Computed values

Compound & Theory & Result \\
\hline
antiperovskite Ti3AlC(100)/fcc Cu(100) & r2SCAN+rVV10 & work of separation (WoS) 3.40 J m-2; shortest interatomic distance across the interface 2.07 angstrom; ΔΦ (Ti3AlC relative to Cu) -0.121 eV \\
Cccm SrGa2Te4(010) on P63mc ZnO(0001)A & r2SCAN+rVV10 & work of separation (WoS) 1.14 J m-2; shortest interatomic distance across the interface 2.36 angstrom; interface dipole potential -0.830 eV \\